Relaxed structures from a DFT study of interstitial H near the interface of orthorhombic HfO2(100) on amorphous Al2O3

They can include metastable forms and reference structures, such as a clean host or a free molecule. Learned potentials proposed many of the starting structures, and made any amorphous part.

A periodic cell (Al54HHf50O181, charge +1), relaxed in r2SCAN:
286
Lattice="11.2608 0 0 0.0512 11.2991 0 0 0 24.4026" pbc="T T T"
O 6.175 1.584 0.102
O 7.089 3.957 0.055
O 3.612 8.153 0.107
O 7.472 8.688 0.122
O 4.504 10.72 0.089
O 1.399 3.409 0.168
O 4.665 4.465 0.235
O 8.592 6.109 0.164
O 10.051 10.056 0.364
O 8.927 2.176 0.479
O 11.091 6.47 0.523
O 1.83 10.963 0.525
Hf 6.403 11.058 0.952
Hf 1.904 1.666 1.134
Hf 8.826 4.248 1.147
Hf 4.13 6.371 1.054
Hf 11.06 8.343 1.223
Hf 1.07 5.069 1.417
Hf 9.839 0.627 1.549
Hf 5.518 3.03 1.464
Hf 7.519 7.2 1.506
Hf 3.253 9.696 1.464
O 3.768 1.795 1.822
O 8.153 10.893 1.967
O 10.602 4.018 2.067
O 1.547 8.549 2.065
O 5.905 6.143 2.221
O 9.428 7.903 2.405
O 0.434 1.142 2.489
O 2.806 5.623 2.517
O 5.095 10.174 2.462
O 7.302 3.401 2.556
O 6.053 1.198 2.685
O 3.865 7.959 2.715
O 1.633 3.38 2.766
O 8.343 5.647 2.78
O 10.562 10.22 2.825
O 0.401 6.349 3.124
O 7.094 8.504 3.124
O 2.661 10.872 3.14
O 9.374 1.75 3.222
O 4.882 3.914 3.237
Hf 4.34 0.636 3.712
Hf 8.792 9.625 3.69
Hf 11.113 2.884 3.767
Hf 6.58 5.108 3.849
Hf 2.121 7.397 3.773
Hf 7.53 1.833 4.071
Hf 3.064 4.068 4.107
Hf 9.852 6.341 4.069
Hf 5.317 8.617 4.084
Hf 0.815 10.853 4.092
O 3.157 1.999 4.621
O 0.943 8.808 4.641
O 7.689 11.057 4.62
O 9.957 4.304 4.66
O 5.427 6.569 4.696
O 0.146 1.287 5.119
O 2.403 5.814 5.12
O 9.179 8.079 5.074
O 4.671 10.361 5.109
O 6.905 3.533 5.184
O 5.771 1.298 5.34
O 1.296 3.538 5.381
O 8.057 5.809 5.363
O 3.54 8.09 5.355
O 10.318 10.332 5.393
O 8.786 2.019 5.835
O 11.062 6.542 5.822
O 6.576 8.816 5.819
O 2.065 11.041 5.844
O 4.304 4.274 5.854
Hf 1.939 1.785 6.383
Hf 8.706 4.072 6.395
Hf 4.206 6.339 6.388
Hf 10.96 8.599 6.372
Hf 6.481 10.862 6.365
Hf 9.939 0.611 6.705
Hf 5.473 2.861 6.732
Hf 0.958 5.121 6.712
Hf 7.729 7.389 6.702
Hf 3.248 9.654 6.725
O 3.763 1.687 7.281
O 10.526 3.954 7.294
O 6.046 6.218 7.253
O 1.524 8.526 7.278
O 8.283 10.755 7.286
O 0.466 1.107 7.726
O 2.733 5.634 7.704
O 9.5 7.92 7.743
O 7.248 3.397 7.769
O 5.046 10.159 7.781
O 6.131 1.134 7.991
O 1.606 3.366 8.02
O 8.415 5.641 7.973
O 3.891 7.909 7.97
O 10.621 10.15 7.988
O 9.373 1.734 8.484
O 4.894 3.948 8.49
O 0.386 6.246 8.455
O 7.157 8.463 8.464
O 2.694 10.739 8.5
Hf 4.375 0.573 9.007
Hf 11.064 2.846 9.019
Hf 6.594 5.133 8.997
Hf 2.116 7.354 8.977
Hf 8.828 9.672 9.034
Hf 3.081 4.001 9.338
Hf 9.842 6.362 9.331
Hf 0.825 10.772 9.274
Hf 7.565 1.846 9.396
Hf 5.363 8.544 9.378
O 5.34 6.499 9.822
O 3.173 1.947 9.897
O 0.925 8.753 9.894
O 7.676 11.107 9.933
O 10.012 4.328 9.981
O 2.418 5.722 10.226
O 0.171 1.193 10.294
O 6.938 3.573 10.375
O 9.247 8.091 10.391
O 8.016 5.853 10.532
O 4.709 10.307 10.487
O 5.707 1.335 10.65
O 3.497 8.038 10.63
O 10.27 10.383 10.584
O 1.294 3.459 10.685
O 6.704 8.845 11.019
O 8.824 2.029 11.157
O 4.31 4.236 11.206
O 11.05 6.582 11.183
O 2.07 10.873 11.179
Hf 1.884 1.558 11.482
Hf 8.597 4.15 11.633
Hf 4.074 6.267 11.599
Hf 11.01 8.707 11.605
Hf 6.488 10.827 11.647
Hf 0.795 5.025 11.87
Hf 7.836 7.388 11.937
Hf 9.985 0.623 12.101
Hf 5.349 2.759 12.141
Hf 3.376 9.523 12.078
O 5.887 6.763 12.35
O 10.402 4.073 12.64
O 8.388 10.65 12.601
O 3.422 1.958 12.701
O 2.345 5.909 12.709
O 1.476 8.512 12.761
O 0.417 1.605 12.902
O 7.093 3.422 12.965
O 6.102 0.954 13.135
O 8.338 5.703 13.106
O 9.638 8.057 13.083
O 10.999 10.295 13.106
O 5.189 9.797 13.185
O 3.799 7.695 13.377
O 7.365 8.258 13.821
O 9.404 1.922 13.893
Al 10.945 2.929 13.92
O 1.372 3.856 13.858
Al 5.606 7.785 13.853
O 2.836 10.427 13.866
Al 2.096 7.147 14.01
Al 8.686 9.519 13.967
Al 2.893 2.87 14.131
O 4.413 3.775 14.096
Al 1.169 9.894 14.149
Al 7.908 2.706 14.331
O 0.294 6.328 14.449
Al 7.655 5.675 14.725
Al 10.113 7.304 14.68
Al 6.344 0.357 14.754
O 5.922 6.065 14.821
Al 4.176 9.937 14.965
Al 4.46 5.136 15.165
O 7.77 10.57 15.156
O 2.752 5.799 15.328
O 1.572 8.403 15.259
O 8.117 4.102 15.423
Al 0.981 4.923 15.369
O 9.96 8.997 15.376
O 6.938 1.827 15.457
O 2.315 2.108 15.512
O 5.18 8.472 15.453
O 10.804 3.796 15.579
O 0.749 10.945 15.6
O 8.827 6.626 15.746
O 5.048 11.293 15.768
H 8.192 8.194 16.228
Al 1.613 0.922 16.483
O 3.226 9.92 16.512
Al 10.962 9.915 16.546
Al 9.391 3.868 16.663
Al 8.152 10.374 16.842
O 4.424 4.857 16.924
Al 2.206 8.612 16.914
Al 5.905 8.017 16.972
Al 7.273 1.991 17.148
O 7.791 8.586 17.051
O 1.163 5.218 17.198
O 9.026 2.242 17.297
Al 2.913 5.652 17.439
O 9.745 10.816 17.411
O 6.619 6.42 17.463
Al 4.321 10.991 17.456
O 7.197 0.293 17.702
O 0.422 1.363 17.741
O 3.155 7.375 17.711
O 2.783 0.689 17.817
Al 8.526 6.687 17.759
O 0.712 9.136 17.775
O 6.395 3.186 17.92
Al 5.874 4.811 17.925
O 5.385 9.389 17.895
O 9.008 4.965 17.994
O 10.267 7.119 18.239
Al 10.033 1.121 18.301
Al 0.228 5.838 18.575
O 5.01 0.233 19.029
Al 1.627 1.115 19.134
O 3.115 5.356 19.267
Al 0.038 8.326 19.274
Al 6.872 0.123 19.433
O 1.235 7.012 19.423
Al 5 9.26 19.59
O 1.681 2.872 19.697
O 5.812 4.929 19.683
O 7.978 6.769 19.681
Al 3.073 7.246 19.736
O 10.171 2.175 19.782
O 10.843 4.773 19.818
O 5.001 7.501 19.828
O 3.214 9.2 19.801
O 8.81 0.225 19.867
O 0.512 11.156 19.924
Al 9.041 5.106 20.015
O 9.768 8.885 20.102
Al 3.058 3.893 20.214
O 4.435 2.822 20.299
O 8.07 3.709 20.324
Al 6.282 6.45 20.331
O 6.466 9.986 20.335
Al 4.398 1.077 20.441
O 6.8 1.617 20.351
Al 0.119 3.226 20.42
O 2.716 0.577 20.494
Al 6.239 3.364 20.48
Al 8.581 2.004 20.622
Al 10.223 10.558 20.639
Al 2.045 10.224 20.721
O 0.806 8.926 20.946
Al 8.889 7.688 21.158
O 9.265 5.982 21.59
O 3.029 7.17 21.767
O 4.979 0.297 21.942
O 2.535 4.298 21.91
O 7.713 8.688 22.036
O 0.246 2.766 22.118
O 6.396 6.24 22.061
Al 6.315 10.274 22.091
O 6.197 3.491 22.285
O 8.722 2.057 22.384
O 0.472 6.333 22.421
Al 0.295 8.089 22.397
O 2.764 10.082 22.396
O 10.253 10.573 22.384
O 5.275 8.875 22.515
Al 2.137 5.896 22.626
Al 3.578 8.539 22.789
Al 1.82 2.994 22.91
O 9.841 7.988 22.873
Al 3.639 0.147 23.113
Al 6.555 7.762 23.103
Al 10.03 5.996 23.31
O 2.75 1.616 23.399
Al 7.282 2.471 23.402
Al 10.163 2.474 23.406
Al 6.019 4.959 23.394
Al 8.814 9.575 23.398
O 7.417 10.862 23.37
O 10.008 4.221 23.777
O 0.828 8.92 23.816
Al 0.274 10.665 23.794
O 11.122 1.118 24.225
O 5.884 6.663 24.313
O 2.421 5.833 24.352

A periodic cell (Al54HHf50O181, charge +1), relaxed in r2SCAN:
286
Lattice="11.2608 0 0 0.0512 11.2991 0 0 0 24.4026" pbc="T T T"
O 7.087 3.951 0.023
O 6.17 1.589 0.085
O 3.609 8.156 0.108
O 7.464 8.698 0.131
O 4.497 10.735 0.092
O 1.384 3.41 0.162
O 4.666 4.47 0.231
O 8.582 6.11 0.158
O 10.05 10.057 0.37
O 8.964 2.184 0.512
O 11.085 6.468 0.529
O 1.821 10.96 0.537
Hf 6.408 11.055 0.932
Hf 4.126 6.372 1.05
Hf 1.899 1.667 1.124
Hf 8.822 4.243 1.134
Hf 11.059 8.341 1.22
Hf 1.064 5.071 1.411
Hf 9.843 0.625 1.546
Hf 5.516 3.03 1.453
Hf 7.517 7.198 1.502
Hf 3.251 9.698 1.457
O 3.764 1.799 1.82
O 8.151 10.897 1.971
O 10.594 4.032 2.075
O 1.546 8.548 2.068
O 5.902 6.143 2.221
O 9.425 7.901 2.405
O 0.434 1.143 2.489
O 7.298 3.402 2.543
O 2.803 5.623 2.517
O 5.096 10.172 2.458
O 6.052 1.201 2.677
O 3.865 7.957 2.715
O 1.63 3.381 2.762
O 8.339 5.647 2.783
O 10.565 10.213 2.83
O 0.401 6.35 3.132
O 7.094 8.501 3.127
O 2.662 10.869 3.144
O 9.377 1.746 3.231
O 4.881 3.914 3.234
Hf 4.34 0.636 3.7
Hf 8.79 9.622 3.683
Hf 11.11 2.885 3.759
Hf 6.578 5.106 3.843
Hf 2.12 7.397 3.77
Hf 7.53 1.83 4.058
Hf 3.062 4.069 4.098
Hf 9.85 6.338 4.064
Hf 5.315 8.618 4.076
Hf 0.815 10.852 4.087
O 3.158 1.999 4.619
O 0.947 8.809 4.648
O 7.689 11.055 4.622
O 9.956 4.302 4.663
O 5.431 6.568 4.697
O 0.148 1.287 5.117
O 2.405 5.812 5.122
O 9.179 8.076 5.074
O 4.672 10.361 5.105
O 6.908 3.528 5.175
O 5.771 1.296 5.338
O 1.295 3.54 5.38
O 8.06 5.805 5.374
O 3.542 8.088 5.354
O 10.317 10.331 5.396
O 8.786 2.018 5.836
O 11.062 6.54 5.828
O 6.576 8.815 5.822
O 2.065 11.042 5.843
O 4.305 4.273 5.851
Hf 1.941 1.785 6.373
Hf 8.708 4.064 6.391
Hf 4.21 6.335 6.381
Hf 10.958 8.596 6.368
Hf 6.482 10.86 6.356
Hf 9.943 0.611 6.696
Hf 5.473 2.86 6.721
Hf 0.958 5.12 6.709
Hf 7.728 7.388 6.702
Hf 3.245 9.654 6.712
O 3.763 1.69 7.279
O 10.527 3.955 7.293
O 6.048 6.212 7.255
O 1.523 8.523 7.281
O 8.281 10.763 7.292
O 0.468 1.107 7.72
O 2.732 5.635 7.708
O 9.5 7.914 7.744
O 7.245 3.394 7.759
O 5.042 10.16 7.774
O 6.127 1.132 7.996
O 1.608 3.366 8.019
O 8.409 5.642 8.002
O 3.894 7.907 7.964
O 10.621 10.15 7.991
O 9.376 1.731 8.484
O 4.894 3.949 8.489
O 0.384 6.239 8.474
O 7.16 8.474 8.467
O 2.695 10.735 8.498
Hf 4.367 0.58 9.007
Hf 11.072 2.838 9.013
Hf 6.595 5.12 8.999
Hf 2.118 7.356 8.972
Hf 8.831 9.675 9.027
Hf 3.08 3.998 9.335
Hf 9.844 6.35 9.34
Hf 5.351 8.569 9.348
Hf 0.83 10.771 9.272
Hf 7.567 1.827 9.379
O 5.372 6.516 9.814
O 3.161 1.947 9.894
O 0.919 8.743 9.896
O 9.998 4.308 9.966
O 7.682 11.102 9.95
O 2.417 5.723 10.234
O 0.181 1.191 10.283
O 6.966 3.553 10.36
O 9.248 8.085 10.383
O 4.715 10.318 10.472
O 8.028 5.827 10.599
O 3.513 8.044 10.616
O 10.271 10.382 10.6
O 5.701 1.341 10.669
O 1.297 3.462 10.7
O 6.684 8.856 11.022
O 8.835 2.013 11.164
O 4.338 4.237 11.187
O 11.034 6.562 11.243
O 2.065 10.873 11.172
Hf 1.872 1.558 11.486
Hf 8.635 4.088 11.615
Hf 4.115 6.273 11.567
Hf 11.02 8.71 11.614
Hf 6.476 10.856 11.673
Hf 0.865 5.037 11.905
Hf 7.792 7.433 11.887
Hf 9.967 0.582 12.133
Hf 3.382 9.539 12.069
Hf 5.363 2.775 12.155
O 5.925 6.697 12.356
O 10.432 4.078 12.632
O 8.38 10.61 12.642
O 3.443 1.93 12.683
O 2.458 5.861 12.717
O 1.498 8.481 12.734
O 0.393 1.576 12.905
O 7.105 3.51 12.967
O 9.624 8.076 13.078
O 11.01 10.265 13.127
O 6.185 1.008 13.161
O 8.512 5.748 13.236
O 5.177 9.889 13.155
O 3.833 7.719 13.358
O 7.335 8.21 13.797
O 9.376 1.957 13.888
Al 10.942 2.917 13.914
O 1.402 3.79 13.856
Al 5.601 7.712 13.884
O 2.82 10.397 13.862
Al 2.118 7.132 13.974
Al 8.623 9.462 14.026
Al 2.921 2.814 14.132
O 4.431 3.733 14.102
Al 9.904 6.596 14.057
O 0.339 6.192 14.195
Al 1.167 9.838 14.17
Al 7.876 2.738 14.343
Al 6.361 0.367 14.791
Al 7.6 5.73 14.83
O 5.869 6.043 14.789
Al 4.195 9.942 14.948
Al 4.427 5.101 15.169
O 1.544 8.336 15.245
O 7.725 10.53 15.205
Al 1.008 4.907 15.34
O 2.737 5.784 15.301
O 8.061 4.139 15.445
O 5.241 8.501 15.444
O 6.946 1.842 15.484
O 2.359 2.064 15.519
O 10.77 3.857 15.536
O 9.842 9.119 15.533
O 8.976 6.637 15.615
O 0.746 10.927 15.603
O 4.976 0.016 15.759
H 9.58 8.196 15.795
Al 1.656 0.881 16.483
O 3.203 9.916 16.464
Al 10.984 9.991 16.648
Al 9.364 3.965 16.658
O 4.41 4.847 16.925
Al 2.201 8.597 16.892
Al 8.188 10.274 16.898
Al 6.076 8.118 16.959
Al 7.289 1.986 17.176
O 1.147 5.229 17.171
O 9.041 2.324 17.277
O 7.817 8.594 17.296
O 6.648 6.414 17.351
Al 4.321 10.964 17.449
Al 2.903 5.643 17.466
O 9.76 10.889 17.48
O 7.249 0.289 17.714
O 0.463 1.386 17.718
O 3.103 7.363 17.722
O 2.782 0.641 17.837
Al 8.507 6.88 17.758
O 0.744 9.159 17.804
O 6.409 3.201 17.931
Al 5.899 4.837 17.889
O 5.31 9.391 17.873
O 8.99 5.085 17.967
Al 10.068 1.213 18.23
O 10.28 7.181 18.241
Al 0.197 5.859 18.55
O 5.024 0.25 19.004
Al 1.639 1.109 19.148
O 3.101 5.349 19.274
Al 0.055 8.336 19.302
Al 6.88 0.107 19.437
O 1.217 6.992 19.446
O 5.822 4.96 19.647
Al 4.978 9.249 19.572
O 1.66 2.865 19.704
O 7.95 6.808 19.687
Al 3.053 7.247 19.733
O 10.151 2.14 19.771
O 10.814 4.757 19.77
O 4.977 7.497 19.822
O 3.2 9.199 19.809
O 0.521 11.164 19.944
O 8.736 0.2 19.998
Al 9.012 5.13 19.967
O 9.785 8.896 20.127
Al 3.038 3.888 20.217
O 6.763 1.629 20.34
O 4.425 2.836 20.271
O 8.073 3.706 20.295
Al 6.268 6.471 20.331
O 6.428 9.972 20.328
Al 4.429 1.087 20.425
Al 0.087 3.222 20.405
Al 6.231 3.382 20.419
O 2.74 0.583 20.503
Al 8.552 1.985 20.627
Al 10.207 10.581 20.648
Al 2.048 10.233 20.731
O 0.826 8.923 20.961
Al 8.876 7.699 21.145
O 9.264 5.99 21.562
O 3.027 7.165 21.775
O 4.993 0.312 21.944
O 2.517 4.292 21.913
O 7.712 8.704 22.042
O 0.217 2.765 22.107
O 6.39 6.257 22.059
Al 6.318 10.27 22.08
O 6.164 3.522 22.241
O 8.689 2.074 22.394
O 0.464 6.334 22.426
Al 0.286 8.092 22.399
O 2.765 10.09 22.407
O 10.265 10.567 22.396
O 5.271 8.883 22.529
Al 2.128 5.894 22.625
Al 3.573 8.54 22.786
Al 1.793 2.986 22.9
O 9.833 7.984 22.885
Al 3.647 0.158 23.099
Al 6.552 7.773 23.107
Al 7.213 2.49 23.338
Al 10.018 5.999 23.291
O 2.736 1.615 23.399
Al 10.142 2.475 23.41
Al 6.012 4.974 23.38
Al 8.818 9.579 23.396
O 7.414 10.864 23.372
O 10.001 4.227 23.771
O 0.827 8.915 23.822
Al 0.277 10.663 23.795
O 11.126 1.117 24.217
O 5.882 6.669 24.314
O 2.417 5.833 24.353

A periodic cell (Al54HHf50O181, charge -1), relaxed in r2SCAN:
286
Lattice="11.2608 0 0 0.0512 11.2991 0 0 0 24.4026" pbc="T T T"
O 7.093 3.937 -0.002
O 6.179 1.585 0.072
O 1.373 3.406 0.14
O 8.578 6.104 0.149
O 3.615 8.155 0.112
O 7.456 8.702 0.148
O 4.492 10.749 0.097
O 4.673 4.466 0.226
O 10.061 10.049 0.38
O 8.994 2.182 0.528
O 11.084 6.445 0.53
O 1.818 10.952 0.547
Hf 6.419 11.045 0.917
Hf 4.13 6.369 1.047
Hf 1.901 1.667 1.109
Hf 8.827 4.235 1.12
Hf 11.067 8.318 1.203
Hf 5.525 3.022 1.443
Hf 1.07 5.06 1.409
Hf 9.857 0.616 1.545
Hf 7.52 7.19 1.5
Hf 3.256 9.696 1.455
O 3.765 1.798 1.809
O 8.155 10.898 1.972
O 10.598 4.026 2.071
O 1.548 8.54 2.062
O 5.906 6.135 2.217
O 9.432 7.896 2.4
O 0.445 1.14 2.486
O 7.303 3.396 2.529
O 2.812 5.616 2.515
O 5.105 10.164 2.455
O 6.054 1.198 2.672
O 3.868 7.953 2.713
O 1.637 3.375 2.753
O 8.346 5.638 2.774
O 10.566 10.216 2.841
O 0.408 6.344 3.125
O 7.1 8.492 3.127
O 2.671 10.859 3.147
O 9.386 1.74 3.232
O 4.887 3.906 3.224
Hf 4.347 0.63 3.7
Hf 8.794 9.619 3.683
Hf 11.117 2.879 3.757
Hf 6.584 5.1 3.84
Hf 2.125 7.394 3.768
Hf 7.538 1.821 4.056
Hf 3.071 4.063 4.097
Hf 9.855 6.334 4.058
Hf 5.32 8.615 4.076
Hf 0.823 10.848 4.091
O 3.167 1.992 4.614
O 0.951 8.804 4.642
O 7.694 11.049 4.621
O 9.965 4.299 4.655
O 5.43 6.563 4.685
O 0.154 1.283 5.113
O 2.411 5.807 5.112
O 9.185 8.073 5.068
O 4.677 10.358 5.104
O 6.915 3.52 5.16
O 5.779 1.288 5.34
O 1.307 3.531 5.374
O 8.062 5.802 5.351
O 3.546 8.086 5.35
O 10.325 10.325 5.402
O 8.791 2.009 5.829
O 4.315 4.268 5.842
O 11.068 6.537 5.815
O 6.581 8.813 5.814
O 2.073 11.037 5.841
Hf 1.946 1.779 6.381
Hf 8.712 4.063 6.386
Hf 4.213 6.335 6.383
Hf 10.965 8.593 6.375
Hf 6.485 10.856 6.369
Hf 9.943 0.606 6.706
Hf 5.475 2.851 6.728
Hf 0.965 5.116 6.708
Hf 7.738 7.384 6.696
Hf 3.256 9.65 6.725
O 6.056 6.209 7.234
O 3.766 1.681 7.282
O 10.536 3.943 7.282
O 1.531 8.525 7.275
O 8.282 10.76 7.295
O 0.471 1.101 7.713
O 7.247 3.39 7.738
O 2.74 5.632 7.691
O 9.505 7.912 7.735
O 5.052 10.154 7.778
O 6.126 1.131 8.009
O 1.615 3.361 8.022
O 8.428 5.63 7.953
O 3.9 7.905 7.96
O 10.618 10.146 7.994
O 0.395 6.24 8.441
O 9.378 1.734 8.477
O 4.897 3.939 8.48
O 7.161 8.454 8.452
O 2.699 10.735 8.493
Hf 4.377 0.562 9.03
Hf 11.072 2.84 9.022
Hf 6.61 5.122 8.983
Hf 2.124 7.347 8.976
Hf 8.827 9.67 9.053
Hf 3.096 3.977 9.349
Hf 9.852 6.354 9.326
Hf 0.83 10.764 9.279
Hf 7.581 1.824 9.406
Hf 5.373 8.535 9.383
O 5.347 6.485 9.795
O 3.171 1.933 9.909
O 0.926 8.748 9.887
O 10.021 4.32 9.972
O 7.679 11.1 9.956
O 2.432 5.706 10.214
O 0.186 1.188 10.271
O 6.987 3.566 10.324
O 9.266 8.081 10.376
O 8.027 5.851 10.504
O 4.718 10.293 10.48
O 3.501 8.02 10.605
O 10.255 10.388 10.592
O 5.708 1.323 10.696
O 1.299 3.454 10.696
O 6.741 8.85 10.998
O 8.841 2.002 11.153
O 4.342 4.209 11.2
O 11.071 6.572 11.152
O 2.077 10.868 11.157
Hf 1.85 1.542 11.5
Hf 8.587 4.132 11.628
Hf 4.086 6.248 11.587
Hf 11.012 8.712 11.62
Hf 6.482 10.812 11.695
Hf 0.793 5.03 11.873
Hf 7.851 7.38 11.921
Hf 3.352 9.492 12.078
Hf 9.953 0.596 12.17
Hf 5.311 2.719 12.2
O 5.885 6.791 12.297
O 10.41 4.09 12.63
O 3.399 1.936 12.706
O 2.379 5.83 12.714
O 1.478 8.458 12.739
O 8.386 10.601 12.685
O 0.377 1.628 12.906
O 7.079 3.367 12.926
O 8.291 5.672 13.047
O 9.638 8.028 13.062
O 5.185 9.745 13.128
O 11.086 10.311 13.055
O 6.113 0.898 13.216
O 3.79 7.658 13.329
Al 5.573 7.776 13.84
O 2.826 10.391 13.847
O 9.366 1.972 13.897
Al 10.907 2.964 13.942
O 7.368 8.146 13.854
O 1.369 3.796 13.957
Al 2.115 7.11 13.999
O 4.416 3.74 14.098
Al 8.639 9.452 14.086
Al 2.899 2.824 14.166
Al 1.153 9.856 14.219
Al 7.863 2.749 14.365
O 0.336 6.327 14.381
Al 7.623 5.822 14.679
O 5.86 6.083 14.744
Al 10.176 7.33 14.69
Al 6.44 0.323 14.859
Al 4.177 9.968 14.966
Al 4.457 5.117 15.165
O 1.633 8.352 15.247
O 2.758 5.78 15.324
O 10.071 9.03 15.278
O 7.78 10.479 15.278
O 7.944 4.207 15.363
Al 0.965 4.947 15.38
O 5.153 8.498 15.425
O 6.979 1.824 15.522
O 2.475 1.927 15.498
O 10.704 3.935 15.547
O 8.944 6.539 15.707
O 0.781 10.872 15.664
O 5.079 11.286 15.786
Al 1.735 0.796 16.498
O 3.187 9.993 16.47
Al 9.244 4.201 16.569
Al 10.856 9.966 16.68
O 4.419 4.819 16.918
Al 6 8.115 16.933
Al 2.21 8.649 16.904
O 9.767 0.076 17.011
Al 8.358 10.247 17
Al 7.322 1.99 17.22
O 9 2.575 17.241
O 1.165 5.221 17.198
O 7.694 8.584 17.231
Al 2.924 5.656 17.434
O 6.547 6.435 17.382
Al 4.356 10.967 17.472
O 0.615 1.546 17.694
Al 8.462 6.941 17.682
O 3.091 7.38 17.727
H 9.672 9.333 17.716
O 7.348 0.285 17.786
O 0.775 9.186 17.818
O 2.833 0.631 17.899
Al 10.179 1.491 17.941
Al 5.913 4.827 17.883
O 5.239 9.371 17.881
O 6.369 3.158 17.994
O 8.812 5.143 17.993
O 10.28 7.1 18.265
Al 0.238 5.84 18.592
O 5.068 0.246 19.016
Al 1.675 1.13 19.165
Al 11.284 8.335 19.248
O 3.094 5.352 19.266
Al 6.909 0.073 19.478
O 1.21 7 19.482
O 5.831 4.963 19.647
Al 4.959 9.234 19.578
O 10.125 2.071 19.67
O 10.773 4.704 19.723
O 7.909 6.863 19.707
Al 3.038 7.253 19.726
O 1.657 2.869 19.76
O 3.192 9.202 19.831
Al 8.972 5.143 19.91
O 4.937 7.489 19.854
O 0.554 11.188 19.96
O 8.673 0.115 20.184
Al 3.039 3.898 20.222
O 9.805 8.874 20.171
O 4.424 2.84 20.266
O 8.094 3.679 20.293
Al 6.251 6.481 20.32
O 6.407 9.929 20.337
Al 4.465 1.092 20.424
O 6.753 1.617 20.357
Al 0.036 3.17 20.367
Al 6.245 3.372 20.363
O 2.773 0.593 20.538
Al 8.555 1.935 20.611
Al 2.045 10.245 20.732
Al 10.232 10.578 20.653
O 0.829 8.94 20.962
Al 8.85 7.692 21.121
O 9.263 5.989 21.534
O 3.022 7.163 21.796
O 2.515 4.293 21.925
O 5.022 0.313 21.955
O 0.183 2.741 22.082
O 6.382 6.265 22.058
O 7.72 8.708 22.064
Al 6.34 10.256 22.08
O 6.15 3.533 22.211
O 8.682 2.07 22.393
O 0.457 6.334 22.424
Al 0.27 8.099 22.378
O 2.766 10.093 22.419
O 10.3 10.544 22.412
Al 2.12 5.894 22.631
O 5.274 8.888 22.554
Al 3.571 8.541 22.785
Al 1.769 2.971 22.87
O 9.83 7.966 22.921
Al 3.656 0.162 23.082
Al 6.552 7.772 23.111
Al 7.18 2.49 23.285
Al 10.01 5.996 23.265
O 2.726 1.611 23.393
Al 10.131 2.465 23.407
Al 6.013 4.973 23.361
Al 8.835 9.57 23.396
O 7.426 10.857 23.385
O 9.996 4.223 23.756
O 0.835 8.895 23.82
Al 0.293 10.648 23.796
O 11.135 1.109 24.212
O 5.886 6.663 24.317
O 2.418 5.832 24.359
